First-principles data

r²SCAN run on hexagonal Al3NiY3Ge2 (10-10) surface in #189, top layer Y, then Ge finished: surface energy = 1.15 J/m²
r²SCAN run on Ag2Cu2O3 in I41/amd, (112) surface, ending in half a plane of AgCuO2 over AgCuO finished: surface energy = 0.95 J/m²
r²SCAN run on monoclinic Mg5Ca2Si8O22F2 (100) surface in #12, top layer 2 O, then 5 O, 4 Si and 4 O finished: surface energy = 0.98 J/m²
r²SCAN+rVV10 run on orthorhombic MgSrBaAsP (010) surface in #36, top layer Ba, then P finished: surface energy = 0.84 J/m²
r²SCAN run on V2S3 in P-1, (001) surface, ending in half a plane of S over V, 2 S, 2 V, 2 S, V, 2 S and V finished: surface energy = 0.66 J/m²
r²SCAN run on hexagonal Sn6Nb6Y (0001) surface in #191, top layer a half-occupied layer of Sn, then Sn finished: surface energy = 1.46 J/m²
r²SCAN run on Ca2Mg2As3 in C2/m, (10-1) surface, ending in Mg over CaAs2 finished: surface energy = 0.64 J/m²
r²SCAN+rVV10 run on orthorhombic CdMg2SeS2 (110) surface in #36, top layer MgS, then CdSe finished: surface energy = 0.61 J/m²
r²SCAN run on rhombohedral Sr6ScGaB6O18 (11-20) surface in #148, top layer SrO, then Sr finished: surface energy = 1.04 J/m²
r²SCAN run on orthorhombic BaF3 (010) surface in #59, top layer F, then BaF finished: surface energy = 0.41 J/m²
r²SCAN run on orthorhombic Zr2Te (001) surface in #62, top layer a half-occupied layer of Zr, then Te finished: surface energy = 1.30 J/m²
r²SCAN+U run on cubic V2SiO4 (110) surface in #227, top layer a half-occupied layer of V, then O finished: surface energy = 2.20 J/m²